Computed values

Within PBE0-D3(BJ), the gas-phase reaction ZnH(SiMe3) → ZnH + SiMe3 is found to have a Zn-Si bond length to the leaving ligand in the reactant of 2.376 Å, a total bond order to the leaving ligand (Wiberg-Mayer analysis) of 0.58, a relaxed bond stiffness (inverse compliance) of the bond being cleaved of 128 N/m, a Σq_Bader over the atoms of the leaving ligand, reactant state of -0.05 e and an electronic bond dissociation energy without fragment relaxation of 278 kJ/mol.
the gas-phase reaction Zn(SiH3)Cl → ZnCl + SiH3 was studied in PBE0-D3(BJ), where its Zn-Si bond length to the leaving ligand in the reactant equals 2.327 Å, its total bond order to the leaving ligand (Wiberg-Mayer analysis) equals 0.76, its relaxed bond stiffness (inverse compliance) of the bond being cleaved equals 145 N/m, its Σq_Bader over the atoms of the leaving ligand, reactant state equals 0.02 e and its electronic bond dissociation energy without fragment relaxation equals 298 kJ/mol.
the gas-phase reaction ZnMe(SiMe3) → ZnMe + SiMe3 was studied in PBE0-D3(BJ), where its Zn-Si bond length to the leaving ligand in the reactant equals 2.372 Å, its total bond order to the leaving ligand (Wiberg-Mayer analysis) equals 0.62, its relaxed bond stiffness (inverse compliance) of the bond being cleaved equals 128 N/m, its Σq_Bader over the atoms of the leaving ligand, reactant state equals -0.06 e and its electronic bond dissociation energy without fragment relaxation equals 279 kJ/mol.
the gas-phase reaction ZnMe(SiH3) → ZnMe + SiH3 was studied in PBE0-D3(BJ), where its Zn-Si bond length to the leaving ligand in the reactant equals 2.356 Å, its total bond order to the leaving ligand (Wiberg-Mayer analysis) equals 0.63, its relaxed bond stiffness (inverse compliance) of the bond being cleaved equals 134 N/m, its Σq_Bader over the atoms of the leaving ligand, reactant state equals -0.15 e and its electronic bond dissociation energy without fragment relaxation equals 294 kJ/mol.